Computed values

Within HSE06, Hf3Ti2In3 (P63/mcm) is found to have a theoretical E_g of 0.00 eV.